First-principles data

* 2H-MoS2 in P6_3/mmc, complex of interstitial H and a Mo vacancy defect: r2SCAN (remark: v_Mo–H_i(-3) may not be converged) transition level above valence band (-2/-3) 1.11 eV